crystal  space group  system  functional  remark  result
rhombohedral In6AlN7  R3m, no. 160  tin dopant on an aluminum site, on 1 of 4 sublattice sites  PET-MAD-S 1.6 (machine-learned potential)  -  substitution energy 1.97 eV
double perovskite Sr2CoNbO6  Fm-3m, no. 225  sulfur dopant on an oxygen site, on 1 of 24 sublattice sites  DFT-r2SCAN  -  substitution energy 4.40 eV
tetragonal La4HfAs5  I4, no. 79  -  PET-OMat-S (machine-learned potential)  without LO-TO splitting  highest zone-center phonon 180 cm-1
hexagonal Co2Al5  P6_3/mmc, no. 194  titanium dopant on an aluminum site (next to 6 Al and 6 Co), on 1 of 20 sublattice sites  r2SCAN+rVV10  -  substitution energy 0.28 eV